formula & case & functional & remark & (-2/-3) charge transition level above the VBM of In$_{0.5}$Ga$_{0.5}$As [eV] & E$_{CBM}$(In$_{0.5}$Ga$_{0.5}$As) − ε(-2/-3) [eV] & E$_{t}$ − E$_{v}$ (-2/-3), a-Al$_{2}$O$_{3}$ [eV] & (-2/-3) charge transition level below the CBM of amorphous Al$_{2}$O$_{3}$ [eV] \\
\hline
near-interface Ga vacancy, Al$_{2}$O$_{3}$ on As-terminated (001) In$_{0.5}$Ga$_{0.5}$As & depth 8.3 Å into In$_{0.5}$Ga$_{0.5}$As from interface 1 (top As-terminated In$_{0.5}$Ga$_{0.5}$As(001)/Al$_{2}$O$_{3}$ interface), bonded to 4 As & HSE06 & one site in one model; a metastable level; not converged with the cell's size; this method missed its lab check & 0.51 & 0.01 & 4.57 & 0.87 \\